Formula	Case	Theory	Remark	Intensity-weighted ⟨ν̃_harm⟩ [cm⁻¹]
α-cristobalite SiO2(101) surface with 4.9 single silanol groups per nm²	band of the bend of OH bonded to Si (mixed with the Si-O stretch of OH bonded to Si; motion of the slab's own bonds; the higher in wavenumber of 2 such; 4 modes per cell) at the reacting site before the step O-SiMe3* + AlCl3 → O-AlCl2* + SiMe3Cl (earlier: SiMe3(NMe2) binds at O-H and loses NMe2 as HNMe2), 1.6 nm² per periodic cell	DFT (PBEsol)	such values missed their lab check in r2SCAN+rVV10	993
amorphous Si3N4 surface carrying 4.3 × 10¹⁴ NH2/cm² and 4.3 × 10¹⁴ NH/cm²	band of the scissor of NH2 bonded to Si (4 modes per cell) at the reacting site before the step N-H* + HfCl4 → N-HfCl3* + HCl, 1.2 nm² per periodic cell	rev-vdW-DF2	such values missed their lab check in r2SCAN+rVV10; one small patch, and a learned potential made the glass	1506